diamond cubic silicon (Fd-3m), Ta interstitial, charge +2, spin 3/2, about Td symmetry, nucleus: Si with 4 Si at 2.35 to 2.44 Å and 1 Ta at 2.79 Å, 2.79 Å from the atom with the most spin, mean of 6 alike
functional: hybrid DFT (HSE06)
remark: sensitive to the k-mesh; the isotropic part lacks core polarization
²⁹Si a_iso: -1.75 MHz
²⁹Si dipolar hyperfine coupling T (A∥ = a_iso + 2T): -4.89 MHz